Calculated properties

1. Cu5Au6Zn (space group P2/m): r²SCAN ε_2^inter(0.5 eV) 19, ε_2^inter(0.75 eV) 12, ε_2^inter(1 eV) 6.1, ε_2^inter(1.25 eV) 2.9, ε_2^inter(1.5 eV) 2.0, ε_2^inter(2 eV) 4.9
2. Mg3Au3Al2 (space group P63/mcm): r²SCAN ε_2^inter(0.5 eV) 127, ε_2^inter(0.75 eV) 69, ε_2^inter(1 eV) 59, ε_2^inter(1.25 eV) 43, ε_2^inter(1.5 eV) 35, ε_2^inter(2 eV) 20
3. Ba2IrPdAl4 (space group Amm2): r²SCAN ε_2^inter(3 eV) 7.7, ε_2^inter(5 eV) 5.4
4. Ba-La-In compound BaLa₄In₅ (space group No. 123): r²SCAN ε_2^inter(3 eV) 8.3, ε_2^inter(5 eV) 5.2
5. Pd-Au-In compound Pd₂Au₂In₃ (space group No. 65): r²SCAN ε_2^inter(0.5 eV) 89, ε_2^inter(0.75 eV) 49, ε_2^inter(1 eV) 31, ε_2^inter(1.25 eV) 17, ε_2^inter(1.5 eV) 14, ε_2^inter(2 eV) 11
6. La-Rh-In compound La₄RhIn₁₂ (space group No. 229): r²SCAN ε_2^inter(0.5 eV) 82, ε_2^inter(0.75 eV) 56, ε_2^inter(1 eV) 48, ε_2^inter(1.25 eV) 32, ε_2^inter(1.5 eV) 33, ε_2^inter(2 eV) 25
7. palladium gold antimonide (Pd₄AuSb) (space group No. 12): r²SCAN ε_2^inter(0.5 eV) 72, ε_2^inter(0.75 eV) 60, ε_2^inter(1 eV) 41, ε_2^inter(1.25 eV) 33, ε_2^inter(1.5 eV) 24, ε_2^inter(2 eV) 16
8. Pd₆BP (space group No. 148): r²SCAN ε_2^inter(3 eV) 10, ε_2^inter(5 eV) 8.5
9. Mg3In4 (space group I4/mmm): r²SCAN ε_2^inter(0.5 eV) 119, ε_2^inter(0.75 eV) 80, ε_2^inter(1 eV) 49, ε_2^inter(1.25 eV) 58, ε_2^inter(1.5 eV) 44, ε_2^inter(2 eV) 17
10. Y-Ir-Au compound Y₅IrAu₄ (space group No. 123): r²SCAN ε_2^inter(0.5 eV) 85, ε_2^inter(0.75 eV) 35, ε_2^inter(1 eV) 19, ε_2^inter(1.25 eV) 11, ε_2^inter(1.5 eV) 6.5, ε_2^inter(2 eV) 6.2
11. manganese gallium carbide (Mn₂GaC) (space group No. 160): r²SCAN ε_2^inter(3 eV) 17, ε_2^inter(5 eV) 14
12. Hf2RuAu6 (space group C2/m): r²SCAN ε_2^inter(3 eV) 19, ε_2^inter(5 eV) 8.6
13. Ti2W (space group P-3m1): r²SCAN ε_2^inter(3 eV) 17, ε_2^inter(5 eV) 13
14. Ba-Pt-Ga compound BaPt₃Ga₂ (space group No. 191): r²SCAN ε_2^inter(0.5 eV) 33, ε_2^inter(0.75 eV) 37, ε_2^inter(1 eV) 48, ε_2^inter(1.25 eV) 32, ε_2^inter(1.5 eV) 20, ε_2^inter(2 eV) 13
15. La-Rh-Pd compound La₄Rh₂Pd₅ (space group No. 10): r²SCAN ε_2^inter(3 eV) 16, ε_2^inter(5 eV) 8.7
16. Nb-Pd-Au compound Nb₆PdAu (space group No. 65): r²SCAN ε_2^inter(3 eV) 16, ε_2^inter(5 eV) 10
17. vanadium aluminum carbide (V₄AlC₂) (space group No. 63): r²SCAN ε_2^inter(0.5 eV) 64, ε_2^inter(0.75 eV) 39, ε_2^inter(1 eV) 31, ε_2^inter(1.25 eV) 29, ε_2^inter(1.5 eV) 23, ε_2^inter(2 eV) 22
18. Tl₄TeSe₅ (space group No. 87): r2SCAN+rVV10 ε_2^inter(3 eV) 10, ε_2^inter(5 eV) 5.9
19. Yb-Os-Al compound YbOs₂Al₁₀ (space group No. 63): r²SCAN ε_2^inter(0.5 eV) 51, ε_2^inter(0.75 eV) 30, ε_2^inter(1 eV) 26, ε_2^inter(1.25 eV) 27, ε_2^inter(1.5 eV) 23, ε_2^inter(2 eV) 26
20. Hf-Pd-Ag compound HfPd₅Ag₂ (space group No. 139): r²SCAN ε_2^inter(3 eV) 14, ε_2^inter(5 eV) 7.6
21. La-Y-Ga compound La₂YGa₂ (space group No. 127): r²SCAN ε_2^inter(0.5 eV) 31, ε_2^inter(0.75 eV) 42, ε_2^inter(1 eV) 43, ε_2^inter(1.25 eV) 33, ε_2^inter(1.5 eV) 24, ε_2^inter(2 eV) 10
22. indium niobium sulfide (InNb₆S₈) (space group No. 147): r²SCAN ε_2^inter(0.5 eV) 2.1, ε_2^inter(0.75 eV) 2.6, ε_2^inter(1 eV) 3.8, ε_2^inter(1.25 eV) 11, ε_2^inter(1.5 eV) 18, ε_2^inter(2 eV) 13
23. Ta-Ni-Ir-Ga compound TaNiIrGa (space group No. 119): r²SCAN ε_2^inter(0.5 eV) 11, ε_2^inter(0.75 eV) 17, ε_2^inter(1 eV) 18, ε_2^inter(1.25 eV) 25, ε_2^inter(1.5 eV) 33, ε_2^inter(2 eV) 34
24. niobium chromium boride (NbCrB) (space group No. 62): r²SCAN ε_2^inter(3 eV) 22, ε_2^inter(5 eV) 13
25. Mg-Ag-Zn compound Mg₂AgZn₂ (space group No. 15): r²SCAN ε_2^inter(0.5 eV) 87, ε_2^inter(0.75 eV) 57, ε_2^inter(1 eV) 50, ε_2^inter(1.25 eV) 41, ε_2^inter(1.5 eV) 35, ε_2^inter(2 eV) 24
26. Sc-Pd-In compound ScPd₂In₃ (space group No. 26): r²SCAN ε_2^inter(0.5 eV) 64, ε_2^inter(0.75 eV) 56, ε_2^inter(1 eV) 51, ε_2^inter(1.25 eV) 44, ε_2^inter(1.5 eV) 39, ε_2^inter(2 eV) 25
27. Ta4SiC2 (space group Cmcm): r²SCAN ε_2^inter(3 eV) 15, ε_2^inter(5 eV) 12
28. Y-Mg-Rh compound YMgRh (space group No. 189): r²SCAN ε_2^inter(0.5 eV) 46, ε_2^inter(0.75 eV) 47, ε_2^inter(1 eV) 45, ε_2^inter(1.25 eV) 43, ε_2^inter(1.5 eV) 24, ε_2^inter(2 eV) 17
29. La-Y-Pd-Ga compound LaYPd₄Ga₂ (space group No. 187): r²SCAN ε_2^inter(0.5 eV) 88, ε_2^inter(0.75 eV) 37, ε_2^inter(1 eV) 25, ε_2^inter(1.25 eV) 14, ε_2^inter(1.5 eV) 11, ε_2^inter(2 eV) 6.7
30. AgAsSe2 (space group P4mm): r²SCAN ε_2^inter(3 eV) 6.0, ε_2^inter(5 eV) 7.7
31. calcium iridium silver germanide (Ca₂Ir₃AgGe₄) (space group No. 115): r²SCAN ε_2^inter(0.5 eV) 79, ε_2^inter(0.75 eV) 58, ε_2^inter(1 eV) 43, ε_2^inter(1.25 eV) 38, ε_2^inter(1.5 eV) 25, ε_2^inter(2 eV) 9.2
32. LaMg2Au2Sn2 (space group R-3m): r²SCAN ε_2^inter(3 eV) 19, ε_2^inter(5 eV) 6.0